DFT results

## O vacancy with 2 H atoms added near the interface between SiO$_{2}$ and the polar faces of GaN, 1.4 Å into the amorphous SiO2 from interface 2, the N face, (000-1), of GaN against SiO2
HSE results
remark: one site in one model; a metastable level; this method missed its lab check
transition level above valence band of GaN (+1/0): 1.97 eV

## N vacancy with added OH near the interface of Si3N4 on the polar faces of GaN, 1.4 Å into the GaN from interface 1, the Ga face, (0001), of GaN against Si3N4
TASK results
remark: one site in one model; a metastable level in HSE06; the passivant doesn't stay bonded at the defect; includes a wider rearrangement of the stack; the same calculation in HSE06 missed its lab check
transition level above valence band of GaN (+2/+1): 2.63 eV
transition level above valence band of GaN (+1/0): 0.12 eV

## a Ga vacancy with added 3 H near the interface of Al2SiO5 on GaN(0001), 3.5 Å into the GaN from interface 1, the Ga face, (0001), of GaN against Al2SiO5
HISS results
remark: one site in one model; a metastable level in HSE06; includes a wider rearrangement of the stack; an unsure charge correction; its depth differs with its charge; the same calculation in HSE06 missed its lab check
transition level above valence band of GaN (+5/+4): 2.15 eV
transition level above valence band of GaN (+4/+3): 1.89 eV
transition level above valence band of GaN (+3/+2): 2.10 eV

## C on N's site with added H near the interface of Al2O3 on GaN(0001), 1.5 Å into the GaN from interface 1, the Ga face, (0001), of GaN against Al2O3
HSE results
remark: one site in one model; a metastable level; its depth differs with its charge; this method missed its lab check
transition level above valence band of GaN (+1/0): 0.38 eV